First-principles data

tetragonal strontium titanium trioxide, substitutional Mo impurity at the Ti site, defect charge +1, electron spin 1/2, point symmetry ~C1 / r2SCAN on HSE06 geometries (remark: some of the distortion may be the host's own) / total molybdenum spin population: 0.61 electrons / total oxygen spin population: 0.17 electrons / total strontium spin population: 0.01 electrons / total titanium spin population: 0.21 electrons
rutile titanium(IV) oxide, substitutional Mo impurity at the Ti site, q = 0, S = 1, near-C2h point group / r2SCAN on HSE06 geometries / total molybdenum spin population: 1.39 electrons / total oxygen spin population: 0.24 electrons / total titanium spin population: 0.37 electrons